Simulation summary

second transition state in the aqueous cleavage of the Si-H bond of SiH(OH)2-H by OH⁻, 3 further explicit waters, etchant at 1 mol/L, associative path; at this point: Si-H breaks by ωB97M-V/SMD//B3LYP-D4 => WBI(Si–H_leaving) 0.27, intrinsic atomic orbital (IAO) charge on the Si center 1.56 e, intrinsic atomic orbital (IAO) charge of the departing hydrogen -0.42 e
amorphous In-Zn-O with In:Zn = 5:1, Zn atom (bonded to 5 O at 2.01 to 2.27 Å), quenched sample no. 3, free of defects by LAK on r2SCAN geometries (remark: such values missed their lab check; a learned potential made the glass) => ⁶⁷Zn C_Q 13.0 MHz
BN (P6$_3$mc, hexagonal), wurtzite, (0001)[2$\bar{1}$$\bar{1}$0] shear, all other stress components relaxed by DFT (r2SCAN) (remark: on a k-mesh that may miss the band edges) => calculated E$_g$ at 17.5% strain in shear 4.87 eV, calculated E$_g$ at 21% strain in shear 4.38 eV, calculated E$_g$ at 24.5% strain in shear 3.92 eV, calculated E$_g$ at 28% strain in shear 3.40 eV, calculated E$_g$ at 28.4% strain in shear 3.29 eV
Si solute atom in the Σ9 (114)/[1$\bar{1}$0] symmetric tilt GB of face-centred cubic Cu, one solute per 1.08 nm² of boundary area by DFT (r2SCAN) (remark: not checked against measurements) => surface segregation energy from a substitutional site in bulk Cu, solute at its most stable site on either fracture surface (negative if bound) -0.35 eV
acid–base equilibrium [Ce(C$_4$H$_5$O$_6$)(H$_2$O)$_6$]²⁺ ⇌ H⁺ + [Ce(C$_4$H$_4$O$_6$)(H$_2$O)$_6$]⁺ in aqueous medium, ligand, in any protonation state: L-tartrate by ωB97M-V/SMD//B3LYP-D4 with no outer waters and a literature proton hydration energy (remark: this method missed its lab check; the method's mean absolute error on like measurements is 4.1 log units) => pKa (25 °C) -1.8, standard molar Gibbs energy of reaction at 25 °C -10.5 kJ mol⁻¹
Ni(tmeda)Cl$_2$ + OH → Ni(CH$_3$N(CH$_2$)CH$_2$CH$_2$N(CH$_3$)CH$_3$)Cl$_2$ + H$_2$O (gas-phase abstraction), tmeda: tetramethylethylenediamine by ωB97X-D3(BJ) (remark: spin-contaminated) => entropy of reaction at 298 K and 1 bar 5.6 J/(mol K), change in zero-point energy on reaction 0.5 kJ mol⁻¹
an O vacancy with 2 La in place of 2 Hf beside it near the interface of orthorhombic HfO2(100) on amorphous SiO2, 0.3 Å into the orthorhombic HfO2 from interface 1 by DFT (r2SCAN) (remark: one site in one model; a metastable level in HSE06; the same calculation in HSE06 missed its lab check) => trap energy above the o-HfO$_2$ valence band maximum, +1/0 transition 0.44 eV, trap energy above the o-HfO$_2$ valence band maximum, 0/-1 transition 3.97 eV, trap energy above the o-HfO$_2$ valence band maximum, -1/-2 transition 3.99 eV
alpha-Al$_2$O$_3$ (R$\bar{3}$c, rhombohedral), $\mathrm{V_{O}}$–$\mathrm{F_{O}}$ pair, total magnetic moment 0 μB for q = +3 and 1 μB for q = +2, metastable configuration at q = +2 by r2SCAN + one-dimensional multiphonon theory with HSE06 coupling (remark: the pair isn't bound at some charges; from an extrapolated curve; other routes probably dominate; such values missed their lab check badly, and real capture can be far faster) => direct NMP electron capture cross section, 300 K, charge state +3 2.6e-21 cm²